First-principles data

Within r2SCAN, a (100) slab of CuAuSe4 in P2_1/m, no. 11 (top layer Cu, then Se) is found to have a shift of the outer Cu atoms toward the vacuum, relative to the slab midplane of -0.68 Å.

A (010) slab of ordered MgTe0.75S0.25 in Pmn2_1, no. 31 (top layer Mg2Te2, then MgS) was studied in r2SCAN+rVV10, where its shift of the outer Mg atoms toward the vacuum, relative to the slab midplane equals -0.55 Å and its shift of the outer Te atoms toward the vacuum, relative to the slab midplane equals 0.23 Å.

Within r2SCAN, a (10-11) slab of SrZn2P2 in P-3m1, no. 164 (top layer Zn, then P) is found to have a shift of the outer Zn atoms toward the vacuum, relative to the slab midplane of -0.57 Å.

Within r2SCAN, a (0001) slab of AgCuAl2O4 in P-6m2, no. 187 (top layer a half-occupied layer of Ag, then O) is found to have a shift of the outer Ag atoms toward the vacuum, relative to the slab midplane of -0.39 Å.

Within r2SCAN, a (001) slab of Zr5Si2Te in I4/mcm, no. 140 (top layer a half-occupied layer of Te, then 2 Zr) is found to have a shift of the outer Te atoms toward the vacuum, relative to the slab midplane of -0.12 Å.

Within r2SCAN+U, a (10-10) slab of Al4Cr2O9 in P-3c1, no. 165 (top layer O, then Al2O2) is found to have a shift of the outer O atoms toward the vacuum, relative to the slab midplane of 0.06 Å.

A (01-12) slab of MgIrF6 in R-3, no. 148 (top layer a half-occupied layer of F, then 2 F and MgIr) was studied in r2SCAN, where its shift of the outer F atoms toward the vacuum, relative to the slab midplane equals 0.07 Å.

Within r2SCAN, a (110) slab of ScRh3C in Pm-3m, no. 221 (top layer a half-occupied layer of Rh, then ScRhC) is found to have a shift of the outer Rh atoms toward the vacuum, relative to the slab midplane of -0.21 Å.

A (101) slab of Ba3CrO5 in I4/mcm, no. 140 (top layer a half-occupied layer of O, then O and Ba) was studied in r2SCAN+U, where its shift of the outer O atoms toward the vacuum, relative to the slab midplane equals -0.48 Å.

Within r2SCAN, a (121) slab of FeIr4 in I4/m, no. 87 (top layer FeIr4, then FeIr4) is found to have a shift of the outer Ir atoms toward the vacuum, relative to the slab midplane of -0.06 Å and a shift of the outer Fe atoms toward the vacuum, relative to the slab midplane of 0.01 Å.